DFT results

1. GeSe2O6 (P21/c, no. 14), S_{O}, site 4e at 0.29 0.71 0.59: DD-RSH-CAM transition level above valence band (+4/0) 2.35 eV, transition level below conduction band (+4/0) 5.46 eV
2. LaV2O6(IO3) (Pbcm), F on O's site, site 4d at 0.48 1.0 0.25: r2SCAN with HSE06 band edges zero phonon line (hole capture at charge 0) 3.00 eV, relaxation energy (hole capture at charge 0) 1.50 eV, mean phonon energy (hole capture at charge 0) 47 meV, lower bound on the Huang Rhys factor (hole capture at charge 0) 32.2, classical barrier to nonradiative capture (hole capture at charge 0) 0.37 eV, emission peak if radiative (hole capture at charge 0) 1.50 eV
3. AlB2-type vanadium diboride (10-11), outermost layer B, subsurface V: r2SCAN work function 4.7 eV; vs expt.: VB2 (P6/mmm): work function = 3.98 eV (extrapolated to 0 K from linear high-temperature dependence)
4. ordered In0.25Al0.75N (Cm, no. 8), N_{In}, in equilibrium with the phases into which the crystal would decompose: r2SCAN with HSE06 band edges formation energy with Fermi level in mid gap 5.99 eV